First-principles data

## NaMo$_3$Te$_3$ [P6$_3$/m, #176]
r2SCAN results
net spin moment: 0.00 μ_B/atom

## LaEuMg [I4mm, #107]
PBE results
maximum local magnetic moment: 6.94 μB
magnetic polarization J: 0.00 T
magnitude of the spin polarization at the Fermi level: 0.0 %
ferromagnetic stabilization energy relative to the lowest competing magnetic order: -11.9 meV per magnetic atom

## TlVO$_3$ [Pbcm, #57]
HSE06 results
calculated band gap: 4.03 eV

## (AsCl$_4$)(BCl$_4$) [P$\bar{4}$2m, #111]
r²SCAN+D4 results
cell volume per atom: 27.8 A^3/atom

## AgBiF$_7$ [Imma, #74]
r²SCAN+rVV10 results
net spin moment: 0.00 μ_B/atom

## HfTa$_4$C$_5$ [C2/m, #12]
r2SCAN results
enthalpy of formation: -0.79 eV/atom

## B20 MnSi [P2$_1$3, #198]
r2SCAN results
net spin moment: 1.01 μ_B/atom
experiment: saturation moment per atom 0.2 μB (below Curie temperature)

## CaAu3Ge [P4/nmm]
r2SCAN results
volumetric mass density: 11.19 g/cm^3
atomization energy per atom: 3.74 eV/atom
Fermi-level density of states: 0.41 per eV per atom